At the r²SCAN level, Al₂C₄N₈NaRb [P4₁22] shows a net moment of 0.00 μB per atom.